DFT results

Formula, Symmetry, Case, Functional, Remark, Result
Bi1 Mg1 O3, "R3, No. 146", -, DFT-HSE06, -, calculated direct band gap 2.61 eV; calculated E_gap with SO coupling 1.96 eV
Sb1 Sc1 Te3, "Pnma, No. 62", (0 0 1) surface, DFT-r2SCAN, -, surface energy per unit area 0.06 J m⁻²
murdochite-type Ni6MnO8, Fm-3m, -, r2SCAN+U, the magnetic order is undecided, maximum magnetic moment on an individual atom 2.67 Bohr magnetons; magnetic polarization J 0.24 T; FM stabilisation energy against the most favourable competing order -93 meV per magnetic atom
N1 Sb1 Sr3, "P6_3/mmc, No. 194", -, DFT-r2SCAN, -, mean atomic volume 28.7 Å³ per atom